Computed values

formula	system	functional	remark	activation barrier (from the adsorbed state) [eV]	transition-state energy (relative to the separated reactants) [eV]	reverse barrier (from the adsorbed products) [eV]
α-cristobalite SiO2(101) surface with 4.9 single silanol groups/nm²	reaction O-SiH3* + HCOOH → O-SiH2(O2CH)* + H2 (co-reactant's ligand exchange; following O-H* + SiH3(NiPr2) → O-SiH3* + HNiPr2; the grafted Si is bonded to one O of the surface), 1.63 nm² cell	r²SCAN+rVV10	this method missed its lab check on barriers	1.17	0.40	1.35